Computed values

Q: What does r²SCAN give for Y dissolved in Cu at 550 K?
A: The Gibbs energy of GB segregation is -1.44 eV, the most negative segregation energy is -1.65 eV and the volume change per solute atom is 16.6 Å^3.